Computed values

AuCu3-type UIr3, (111) surface plane, 9.2 Å slab by HSEsol (remark: doubtful: it includes the strain energy of another functional's geometry) → surface formation energy 2.6 J/m^2
orthorhombic AgNi2GaF8 (silver nickel gallium fluoride) (Cmmm, no. 65), (100) surface plane, 10.0 Å slab by SevenNet-0 (machine-learned potential) → surface formation energy 0.5 J/m^2
Mg4In4Sn (I4/mmm), (001) surface, 8.8 Å film by HSEsol (remark: doubtful: it includes the strain energy of another functional's geometry) → surface formation energy 0.7 J/m^2
trigonal Ti-Ta-Sn compound Ti3TaSn2 (P-3m1, no. 164), (10-10) surface plane, 16.1 Å slab by r2SCAN+SOC (remark: doubtful: it includes the strain energy of another functional's geometry) → surface formation energy 1.8 J/m^2
hexagonal Nb-Pt-Al compound Nb2PtAl3 (P63/mmc, no. 194), (10-10) surface plane, 9.0 Å slab by DFT (PBEsol) → surface formation energy 2.1 J/m^2
orthorhombic Ba-Zn-In-Ga compound BaZnInGa2 (Imm2, no. 44), (100) surface plane, 11.3 Å slab by PET-OMAD-S (machine-learned potential) → surface formation energy 0.7 J/m^2
orthorhombic Zr3CoGe2 (zirconium cobalt germanide) (Pnma, no. 62), (001) surface plane, 5.2 Å slab by hybrid DFT (HSE06) (remark: doubtful: it includes the strain energy of another functional's geometry) → surface formation energy 1.8 J/m^2
monoclinic LaAuS2 (lanthanum gold sulfide) (C2/m, no. 12), (010) surface plane, 4.6 Å slab by MACE-MPA-0 (machine-learned potential) → surface formation energy 0.4 J/m^2
monoclinic WTaAs3 (tungsten tantalum arsenide) (C2/m, no. 12), (001) surface plane, 8.0 Å slab by vdW-DF3-opt1 (remark: doubtful: it includes the strain energy of another functional's geometry) → surface formation energy 1.4 J/m^2
tetragonal ordered TiIn0.8Ga0.2 (P4/mmm, no. 123), (110) surface plane, 6.2 Å slab by r2SCAN+D3(BJ)-ATM → surface formation energy 1.6 J/m^2
orthorhombic Y7Pt2Se2 (yttrium platinum selenide) (Imm2, no. 44), (010) surface plane, 15.1 Å slab by HSE12 (remark: doubtful: it includes the strain energy of another functional's geometry) → surface formation energy 1.5 J/m^2
scheelite-type RbO4I, (100) surface plane, 9.0 Å slab by hybrid DFT (HSE06) → surface formation energy 0.3 J/m^2
monoclinic Sc-Ag-Ga compound Sc2AgGa2 (C2/m, no. 12), (010) surface plane, 8.5 Å slab by hybrid DFT (HSE06) (remark: doubtful: it includes the strain energy of another functional's geometry) → surface formation energy 1.5 J/m^2
orthorhombic Mg-Rh-In compound MgRhIn2 (Cmcm, no. 63), (001) surface plane, 16.8 Å slab by DFT (PBEsol) → surface formation energy 1.1 J/m^2
orthorhombic Pb3SeTe2 (Pmmn, no. 59), (010) surface plane, 9.5 Å slab by rSCAN (remark: doubtful: it includes the strain energy of another functional's geometry) → surface formation energy 0.2 J/m^2
tetragonal La2SbO2 (I4/mmm, no. 139), (100) surface plane, 8.0 Å slab by DFT (LDA) (remark: doubtful: it includes the strain energy of another functional's geometry) → surface formation energy 0.9 J/m^2